{"compound": "In6 O1 S2 Se6", "space_group": "Imm2", "method": "GW (G0W0@r²SCAN)", "calculated energy gap [eV]": 2.22}
{"compound": "C7H4Br2Se", "space_group": "P2_1/m", "method": "r²SCAN+D3(BJ)-ATM", "remark": "doubtful", "m_e* [m0]": 1.41}
{"compound": "PtPd3Ni2Si3", "space_group": "Amm2", "system": "+0.75% biaxial strain in the (001) plane", "method": "PBEsol", "mean density of states in a window of roughly ±0.2 eV centred on E_F [states/eV per atom]": 0.244, "strain energy [meV/atom]": 0.864, "avg. in-plane stress (+ = tension) [GPa]": 1.666}
{"compound": "C2H4As4", "space_group": "Cc", "method": "rVV10", "m_e* [m0]": 0.74}
{"compound": "Bi1 Ca2 Cd1 P1", "space_group": "Cmc2_1", "system": "-0.75% uniaxial strain along [100]", "method": "GAM", "strain energy [meV/atom]": 0.380, "σ (uniaxial, tension positive) [GPa]": -0.443}
{"compound": "In1 Ir2 Sc1", "space_group": "Fm-3m", "method": "PBEsol", "mean density of states in a window of roughly ±0.2 eV centred on E_F [states/eV per atom]": 0.200, "mean Fermi speed [10⁵ m/s]": 4.177}
{"compound": "Ba1 Bi1 Cl5 I1 Li1", "space_group": "P1", "method": "HSE06", "remark": "doubtful: it includes the strain energy of another functional's geometry", "ΔH_f [eV per atom]": -1.69}
{"compound": "Cr2 Ir3 Pt3", "space_group": "Fmmm", "method": "PET-OMat-S (machine-learned potential)", "mean atomic volume [Å3/atom]": 14.3}
{"compound": "NiTl2F6", "space_group": "P-3m1", "method": "r2SCAN", "C33 [GPa]": 44.10, "C44 [GPa]": 11.43}
{"compound": "Fe7 Ir1", "space_group": "P4/mmm", "method": "PBEsol", "aggregate shear-wave velocity V_S [km s⁻¹]": 3.064, "Debye temperature Θ_D from the average sound velocity [K]": 450.5}
{"compound": "Co1 Ni1 Ru2 Si4 Sr4", "space_group": "P1", "method": "r²SCAN+rVV10", "mean density of states in a window of roughly ±0.4 eV centred on E_F [states/eV per atom]": 0.571, "relative energy E_rel (reference: I-42m ordering) [meV/atom]": 5.039}
{"compound": "Fe1 Ga1 Mo1", "space_group": "I4mm", "method": "HSE06", "remark": "doubtful; without LO-TO splitting", "ω_max(Γ) [cm-1]": 292}
{"compound": "Eu1 Pd4 Sn4 Sr1", "space_group": "P4mm", "method": "PBEsol", "mean atomic volume [Å3/atom]": 22.4}
{"compound": "Li2CdPbO4", "space_group": "P2/m", "method": "PBEsol", "remark": "doubtful: it relaxed to a cell whose proportions differ from the given one's by over 8%", "Debye temperature Θ_D from the average sound velocity [K]": 322.9}
{"compound": "Ag1 Mn1 Se4 Sn1", "space_group": "Imma", "method": "PET-OMat-S (machine-learned potential)", "mean atomic volume [Å3/atom]": 24.4}
{"compound": "KBe2BO3F2", "space_group": "R-3c", "method": "rSCAN", "remark": "doubtful: it includes the strain energy of another functional's geometry", "ΔH_f [eV per atom]": -3.09}